Computed values

Ca2Pt4AlSn3 in P-4m2
functional: r2SCAN
lightness (L*): 80
CIELAB red-green coordinate a*: 4
CIELAB yellow-blue coordinate b*: 9
chroma in the CIE L*a*b* colour space: 10

MnNi$_3$Al$_4$ in Pmmm
functional: r2SCAN
bare plasma frequency ω$_{pl}$: 3.30 eV
rms Fermi velocity ⟨v_F²⟩^(1/2): 3.58 ×10⁵ m/s
ρ$_{0λ}$ product: 17.1 ×10⁻¹⁶ Ω m²
lowest Drude plasma frequency: 2.15 eV
maximum plasma frequency: 4.32 eV
ρλ along the most favorable axis: 10.6 ×10⁻¹⁶ Ω m²

C6H16ClN in P31c
functional: r2SCAN+rVV10
average Bader charge of C: 0.11 e
average Bader charge of H: 0.07 e
average Bader charge of N: -1.07 e
average Bader charge of Cl: -0.78 e

C18H30N8NiO10 in P-1
functional: r2SCAN+rVV10
E above hull: 154 meV/atom
E$_{coh}$ per atom: 4.62 eV per atom
crystallographic density D$_x$: 1.67 g/cm3

Sr$_2$BiIrO$_6$ in P2$_1$/c
functional: r2SCAN
Sr 4d contribution to N(E$_F$) in states per eV per Sr atom: 0.030
Bi 6s contribution to N(E$_F$) in states per eV per Bi atom: 0.035
Bi 6p contribution to N(E$_F$) in states per eV per Bi atom: 0.056
Ir 5d contribution to N(E$_F$) in states per eV per Ir atom: 1.32
O 2p contribution to N(E$_F$) in states per eV per O atom: 0.17

Mn$_3$Ge in Pm$\bar{3}$n
functional: r2SCAN
unscreened intraband plasma energy: 1.97 eV
energy of the lowest plasmon mode: 18.12 eV
α$_s$ (opaque sample): 45 %
visible transmittance T$_{vis}$ at a film thickness of 10 nm: 27 %
mean ε2 over 800–2500 nm (interband only, no Drude term): 43

K$_2$Ag$_2$ThTe$_4$ in C2/m
functional: r2SCAN+rVV10
barycentre of the filled part of the Th 5f band referenced to the valence band edge E$_v$: -1.44 eV
number of 5s electrons per tellurium atom in filled states: 1.8
barycentre of the filled part of the Te 5s band referenced to the valence band edge E$_v$: -10.83 eV
number of 5p electrons per tellurium atom in filled states: 4.7
barycentre of the filled part of the Te 5p band referenced to the valence band edge E$_v$: -2.29 eV

Zr$_2$Ru$_3$In in P4/mmm
functional: r2SCAN
bulk resistivity times mean free path along the axis where the product is largest: 15.4 ×10⁻¹⁶ Ω m²

SrPt$_2$Bi$_2$ in P4/nmm
functional: r2SCAN+rVV10
reflectance trough wavelength: 470 nm
reflectance R(λ$_{dip}$): 37 %

Cu$_6$InGa in Pmm2
functional: r2SCAN
mean atoms-in-molecules (AIM) basin volume for Cu: 12.5 Å^3
mean atoms-in-molecules (AIM) basin volume for In: 15.9 Å^3
mean atoms-in-molecules (AIM) basin volume for Ga: 13.3 Å^3

CaGa$_4$Al$_2$ in Cmcm
functional: r2SCAN
atomic volume: 20 Å³/atom

Na3NdTm2Se6 in C2/m
functional: r2SCAN+rVV10
electron band mass: 0.50 m_e

Y$_{12}$ScC$_7$ in R$\bar{3}$
functional: r2SCAN
number of 4d electrons per yttrium atom in filled states: 1.9
number of 3d electrons per scandium atom in filled states: 1.5
number of 2p electrons per carbon atom in filled states: 3.4
C 2p-band center vs. E$_F$ (occupied states): -1.81 eV

Sr3Cu2Cd2P4 in P-3m1
functional: r2SCAN
atomic volume: 22 Å³/atom

Ti3Ru2Ag in P4/mmm
functional: r2SCAN
Ti–Ru nearest-neighbor distance: 2.63 angstrom
Ti–Ag nearest-neighbor distance: 2.87 angstrom

MgRuGe4 in I4/mcm
functional: r2SCAN
G: 75.1 GPa
E: 178 GPa
Poisson's ratio (μ): 0.18
crystallographic density D$_x$: 6.80 g/cm3
inverse volume compressibility: 90.3 GPa
universal anisotropy index (5G_V/G$_R$ + K$_V$/K$_R$ − 6): 0.24